Computed values

* clean TiN(100) vs. a-SiO2 with 4.1 OH/nm², initial uptake of tricarbonyl(trimethylenemethane)ruthenium after the inhibitor benzotriazole (100 Pa; a layer with a one-molecule gap in each cell wherever it stays), p_precursor = 10 Pa: transition-state theory on rev-vdW-DF2//r2SCAN+rVV10 (no better than guessing on published processes) (remark: this method missed its lab check on sticking probabilities; first steps on ideal surfaces, not a film's selectivity; one patch of a glass that a learned potential made; the limits are for a further step that takes 1 s or no time; the reference surface relaxed to a lower form; the slab has a lower form; this approach missed its lab check on selectivity; uptake on SiO2 may be too low; uptake on TiN(100) is rough) lower end of the estimated range of log10 of the TiN(100) versus SiO2 uptake-rate ratio at 350 °C -20.7, upper bound of the log10 uptake-rate ratio of TiN(100) to SiO2 at 350 °C -16.9